Simulation summary

r2SCAN+D3(BJ)-ATM+SOC predicts that the (11-20) surface of Ta2AlC [R3m] (6.1 Å film) has a WF of 3.78 eV.

DFT-r2SCAN gives a (110)-oriented MgNb2Ir3 surface [P4/mmm] (t_film = 8.3 Å) a WF of 4.47 eV.